* Zr₃Se (No. 86): r2SCAN meta-GGA compression modulus 121 GPa
* Sc4Pt5Ag (P4/mmm): r2SCAN meta-GGA compression modulus 155 GPa
* In₃Zn₄Ba₂Ge (No. 115): r2SCAN meta-GGA imaginary dielectric function ε2 (interband only) at 3 eV 14, imaginary dielectric function ε2 (interband only) at 5 eV 5.4
* HfU₃Rb₂O₁₂ (No. 166): r2SCAN meta-GGA electron effective mass for density of states calculations 14 mₑ, CB effective density of states at room temperature 1.3e+21 per cm³, splitting between the lowest and second-lowest conduction bands 0.01 eV, effective mass of a hole (m*h) 2.3 mₑ, hole DOS mass mdh 5.5 mₑ, valence band effective density of states Nv at room temperature 3.2e+20 per cm³
* CH₅PO₃N₂ (No. 2): r²SCAN+rVV10 shifted to the HSE06 gap threshold energy for direct absorption of 1 per micrometer 5.90 eV, computed absorption onset relative to the band gap 0.12 eV, threshold energy for direct absorption of 10 per micrometer 5.99 eV, direct-transition absorption coefficient α(589 nm) 0.00 per μm, ideal PCE at 0.5 μm absorber thickness (direct transitions only) 0.0 %
* Ga₂FeSc₆ (No. 189): r2SCAN meta-GGA Ga 4p electron count per atom (filled states) 2.8, DOS-weighted average of E − EF over occupied Ga 4p states -1.73 eV
* MgZn₂Br₆·6H₂O (No. 71): r²SCAN+rVV10 Zn 3d electron count per atom (filled states) 10, band center ε_3d − E_VBM of occupied Zn states -5.20 eV, O 2p electron count per atom (filled states) 5.1, band center ε_2p − E_VBM of occupied O states -4.09 eV, H 1s electron count per atom (filled states) 0.4, band center ε_1s − E_VBM of occupied H states -6.90 eV
* Mg3Al2N4 (C2/c): r2SCAN meta-GGA ∂Eg/∂p 49.4 meV/GPa, computed bandgap volume deformation potential αV -6.53 eV, computed direct-gap volume deformation potential aV -6.53 eV, K 132 GPa
* In₂AuMg₅ (No. 55): r2SCAN meta-GGA N(EF) 0.35 per eV per atom
* Y4Rh7As6 (Im-3m): r2SCAN meta-GGA As 4p electron count per atom (filled states) 3.5, DOS-weighted average of E − EF over occupied As 4p states -4.50 eV
* AuVNb₆ (No. 65): r2SCAN meta-GGA EFG Vzz (V) 5.02 ×10²¹ V/m², electric field gradient asymmetry η at the vanadium nucleus 0.37, abs(CQ) for V 6.31 MHz, V NQR frequency ν_NQR (highest line) 1.33 MHz
* Pu₂YRb₃Te₆ (No. 12): r²SCAN+rVV10 maximum integrated spin magnetization within an atomic sphere 4.97 μ_B
* AgSeO₄ (No. 14): r²SCAN+rVV10 magnetization M 0.00 μB/atom
* Ra2SrPuO6 (P21/c): r²SCAN shifted to the HSE06 gap zero-frequency electronic refractive index 1.99, electronic part of the relative permittivity (εel) 3.95, refractive index at a wavelength of 589 nm 2.03, birefringence Δn at long wavelengths 0.021, birefringence Δn at 589 nm 0.030, Abbe coefficient 27
* Sc2Pd3Sn (P-3m1): r2SCAN meta-GGA ħω_p (intraband, unscreened) 3.14 eV, ħω of the lowest plasmon 12.31 eV, plasmonic quality factor −ε1/ε2 at 633 nm 0.12, solar absorptance αs (opaque) 44 %, daylight transmittance of a 10 nm film 44 %, width of the hyperbolic frequency range 0.00 eV
* V₂CaO₄ (No. 14): r²SCAN+U magnetization M 0.00 μB/atom